First-principles data

According to r²SCAN+rVV10, a surface Ta atom (bonded to 10 Ta, and to 2 C and 2 O of the adsorbate; level with the adsorbate-free surface's top heavy atom; one of 2 alike) beside intact adsorbed Mo(CO)6 on bare Ta(110) (coverage 0.81 per nm²) has a shortest bond length Ta-Ta of 2.82 Å, a longest bond length Ta-Ta of 3.29 Å, a bond length Ta-C (to the adsorbate) of 2.20 Å and a bond length Ta-O (to the adsorbate) of 2.28 Å.